Calculated properties

According to PBEsol, ZrO₂:Nd (6.25 cat%) in the monoclinic P21/c phase with compensating V_O on 1.56% of sites (epitaxial constraint: polar phase (001), biaxial strain +2%, orientation of lowest energy for this phase, 1 SQS, Zr₃₀Nd₂O₆₃) (remark: not checked against measurements) has an average low-frequency dielectric constant at constant strain of 20.8, a static permittivity normal to the film at fixed strain, with its long axis in the film's plane and its twofold axis in the film's plane of 23.6, an orientationally averaged ε_∞ of 5.22, a smallest principal static relative permittivity, strain-clamped of 17.7, an intermediate principal static κ at fixed strain of 21.2 and a largest principal static dielectric constant at fixed strain of 23.6.
At the PBEsol level, polar orthorhombic (Pca21) Hf0.5Zr0.5O2 with Al on 6.25% of the cation sites, Ge on 3.12% of the cation sites and compensating vacancies on 1.56% of the O sites (stress-free, one quasi-random Zr15Hf14Al2GeO63 cell) shows an average low-frequency dielectric constant at constant strain of 28.2, a κ along the long axis a (static, fixed strain) of 21.0, a strain-clamped static dielectric constant ε_bb of 28.2 and a static relative permittivity ε_r along the polar c-axis at constant strain of 35.4.